First-principles data

r²SCAN gives a pair made of the O self-interstitial and H at an interstitial site (O_i–H_i) in monoclinic HfO2 (charge -1, atom: O with 1 H at 0.97 Å, 3 Hf at 2.17 to 2.37 Å and 6 O at 2.29 to 2.61 Å, part of the defect) a QTAIM atomic charge of O in the ground state of -1.30 e.

r²SCAN gives a pair made of In incorporated on the Zn sublattice and Cu incorporated on the Zn sublattice (In_Zn–Cu_Zn) in B4 ZnO (charge 0, atom: O with 3 Zn at 1.99 to 2.03 Å and 1 In at 2.07 Å, 2.1 Å from the defect) a QTAIM atomic charge of O in the ground state of -1.27 e and a Δq_Bader(O) relative to the pristine bulk of 0.00 e.

r2SCAN on r2SCAN+rVV10 geometries predicts that a surface O atom (bonded to Ga, and to Si of the adsorbate; 0.4 Å above the adsorbate-free surface's top heavy atom) beside the adsorbed product of the step O-H* + Si2Cl6 → O-Si(SiCl3)Cl2* + HCl (SiCl3 = trichlorosilyl) on amorphous InGaZnO4 with 6.9 OH per nm² (coverage 0.86 per nm²) (remark: one small patch, and a learned potential made the glass; the surface is metastable, as it has a lower form; the product may have lower forms) has an atoms-in-molecules (AIM) charge on O in the ground state of -1.47 e and a Bader charge of O with the core hole (hole charge included) of -0.84 e.

r²SCAN gives an O atom (bonded to 3 Hf at 2.15 to 2.21 Å and 1 Ti at 2.21 Å; 2.2 Å into the amorphous HfO2 from the electrode's outer plane) in a stack of amorphous HfO2 between TiN(001) electrodes (remark: one small model of the interface; the stack has a lower, rebuilt form) an oxygen net charge from Bader partitioning of the ground-state density of -1.40 e and an occupancy gain of the atom carrying the core hole (states within about ±1 eV of EF) of 0.00.

r2SCAN on r2SCAN+rVV10 geometries gives a surface O atom (bonded to H and 2 Al; donating an H bond to O; 2.5 Å below the adsorbate-free surface's top heavy atom) beside intact adsorbed TaF5 on amorphous Al2O3 surface with OH at an areal density of 7.2 nm⁻² (adsorbed at an areal density of 0.90/nm²) (remark: one small patch, and a learned potential made the glass; the surface is metastable, as it has a lower form; a bond of the surface opens) an atoms-in-molecules (AIM) charge on O in the ground state of -1.55 e and a Bader charge of O with the core hole (hole charge included) of -0.91 e.

r²SCAN gives O trapped at a vacancy of Ti in Ti5Si3 (P63/mcm) (the lowest of the inequivalent Ti sites, O next to 5 Ti) a Bader charge on O of -1.37 e and a V_Bader(O) of 11.6 Å^3.

r2SCAN on r2SCAN+rVV10 geometries predicts that an O atom (bonded to C) of gaseous butanal (isolated molecular species) has an atoms-in-molecules (AIM) charge on O in the ground state of -1.14 e and a Bader charge of O with the core hole (hole charge included) of -0.62 e.

r2SCAN on r2SCAN+rVV10 geometries predicts that an O atom (in a molecule with no bond to the surface; bonded to H and C; donating an H bond to O) of intact adsorbed acetic acid on α-cristobalite SiO2(101) surface with 2.4 OSi(CH3)3 and 2.4 OH groups per nm² (adsorbed at an areal density of 0.61/nm²) (remark: one of several forms of this termination; at best metastable, as a reacted form is lower) has an atoms-in-molecules (AIM) charge on O in the ground state of -1.25 e, a Bader charge of O with the core hole (hole charge included) of -0.77 e and an extra electrons in the adsorbate's Bader volumes with the core hole relative to the ground state (overestimate of charge transfer) of 0.11.